Compound & Space group & System & Method & Configurational energy relative to the ordered C2/m structure containing 48% unlike pairs [meV/atom] \\
\hline
Y₃Sc₄N₇ & C2/m, No. 12 & C2/m chemical order, 43% hetero-pairs & DFT (PBE) & -0.848 \\